Simulation summary

Within r²SCAN, Ni3Pt4Ga (space group I4/mmm) is found to have a net moment of 0.42 μB per atom.

Within r²SCAN, Mo2NiRh (space group Pmmn) is found to have a nearest neighbours (Mo–Mo) of 2.61 Å and a nearest neighbours (Ni–Rh) of 2.65 Å.

BaAu7Ge2 (space group Cmmm) was studied in r²SCAN, where its electrons per atom (filled shells, Ba 5p) equals 6.0, its band centre from the Fermi level (filled shells, Ba 5p) equals -13.65 eV, its electrons per atom (filled shells, Au 5d) equals 9.7, its band centre from the Fermi level (filled shells, Au 5d) equals -4.38 eV, its electrons per atom (filled shells, Ge 4s) equals 1.6 and its band centre from the Fermi level (filled shells, Ge 4s) equals -9.08 eV.

K2PbP4O12 (space group I-4) was studied in r²SCAN, where its distance to the next valence band equals 0.87 eV.

Within r2SCAN+rVV10, SrMnSb2 (space group P4/nmm) is found to have an energy of formation of -0.76 eV per atom.

FePtCu2 (space group Pmm2) was studied in HSE, where its computed band gap equals 0.00 eV.

Within r²SCAN, HoMo6Se8 (space group R-3) is found to have an elastic constant (C15) of 2.9 GPa.

Ba2ZnSbO6 (space group R-3m) was studied in r²SCAN, where its nearest neighbours (Sb–O) equals 1.94 Å, its nearest neighbours (Zn–O) equals 2.00 Å and its nearest neighbours (Ba–O) equals 2.91 Å.

Within r2SCAN+rVV10, Y6SnTe2Se3 (space group C2/m) is found to have a permittivity at 633 nm (ε1) of 2.2 and a permittivity at 633 nm (ε2) of 7.2.

Within r²SCAN, Y6C2Te3S (space group C2/m) is found to have a nearest neighbours (Y–C) of 2.57 Å, a nearest neighbours (Y–S) of 2.78 Å and a nearest neighbours (Y–Te) of 3.00 Å.

CePuBr4 (space group P2/m) was studied in r2SCAN+rVV10, where its computed band gap equals 0.00 eV.

Within r2SCAN shifted to the HSE06 gap with spin–orbit coupling, full-Heusler Na2TlSb is found to have a refractive index at long wavelengths of 6.08, an electronic permittivity of 36.9, a refractive index at 589 nm of 2.32, an onset of direct absorption at 1 per μm of 0.43 eV, a computed onset above band gap of 0.10 eV and an onset of direct absorption at 10 per μm of 0.77 eV.

Within r²SCAN, Mg3Pd4Au (space group Pmmm) (remark: metallic, and in good metals electrons carry most of the heat) is found to have a bulk over shear modulus of 2.52, a longitudinal sound speed of 4.51 km/s, a transverse sound speed of 2.30 km/s, a mean sound speed of 2.58 km/s, a Debye temperature of 306 K and a minimum lattice thermal conductivity of 0.81 W/(m K).

MgTi4S8 (space group R-3m) was studied in r²SCAN, where its nearest neighbours (Ti–S) equals 2.42 Å and its nearest neighbours (Mg–S) equals 2.57 Å.

RbAgSe3 (space group C2/c) was studied in r2SCAN+rVV10 shifted to the HSE06 gap, where its refractive index at long wavelengths equals 2.80, its electronic permittivity equals 7.83, its refractive index at 589 nm equals 3.32, its birefringence at long wavelengths equals 1.050, its birefringence at 589 nm equals 1.880 and its onset of direct absorption at 1 per μm equals 1.71 eV.

Within r²SCAN, AuBi (space group Cmcm) is found to have a states at the Fermi level of 0.42 per eV per atom.

FeCoNiGa (space group F-43m) was studied in r²SCAN, where its energy of formation equals -0.26 eV per atom.

C17H16N2S3 (space group P-1) was studied in r2SCAN+rVV10, where its energy above hull equals 187 meV/atom, its cohesive energy equals 4.92 eV/atom and its density equals 1.46 g/cm³.

Within r²SCAN, MgSnF4 (space group C2/c) is found to have an electrons per atom (filled shells, Sn 5s) of 1.9, a band centre from the valence band top (filled shells, Sn 5s) of -3.32 eV, an electrons per atom (filled shells, Sn 5p) of 0.7, a band centre from the valence band top (filled shells, Sn 5p) of -4.79 eV, an electrons per atom (filled shells, F 2p) of 5.7 and a band centre from the valence band top (filled shells, F 2p) of -4.09 eV.

Within r²SCAN, VZn2 (space group I4/mmm) is found to have a permittivity at 633 nm (ε1) of 8.6 and a permittivity at 633 nm (ε2) of 29.

Within r²SCAN, ThHTeBr (space group R3m) is found to have a r2SCAN gap without the coupling of 2.22 eV.

Within r²SCAN, SrLaAg10 (space group Pmmm) is found to have a volume of 21.4 Å³ per atom.

Measurements on Cd4SiS6 (Cc) find a band gap of 2.75 eV (monoclinic). Cd4SiS6 (space group Cc) was studied in HSE, where its computed band gap equals 2.55 eV.

Within r²SCAN, Ni3CrTe4 (space group P-43m) is found to have a bulk modulus of 44 GPa.